Calculated properties

Within r2SCAN+rVV10 with HSE06 band edges, monolayer TiS3 on Sn(100) (remark: this method failed a lab check: a barrier's change between two contacts, against spectra) is found to have a Schottky barrier to the conduction band of 0.232 eV and a Schottky barrier to the valence band of 0.883 eV. Within r2SCAN with hybrid band edges, amorphous Mg2Nb2O7 on GaN (remark: a learned potential made the glass; this method failed a lab check: barrier for electrons) is found to have an electron barrier height of 1.04 eV. Within r2SCAN with HSE06 band edges, TiN on InGaAs2(110) (remark: this method failed a lab check: a barrier's change between two contacts on one III–V crystal; this method failed a lab check: a barrier's change between two nitrides or other such compounds on Si or Ge) is found to have a Schottky barrier to the conduction band of -0.226 eV and a Schottky barrier to the valence band of 0.745 eV. the cubic NdHg (111)/monoclinic ZnV$_{2}$O$_{6}$ (10-1) interface was studied in r2SCAN+rVV10 with HSE06 band edges (remark: this method failed a lab check: a barrier's change between two metals on one substrate; 4f levels left out), where its Schottky barrier to the conduction band equals 0.470 eV and its Schottky barrier to the valence band equals 3.11 eV.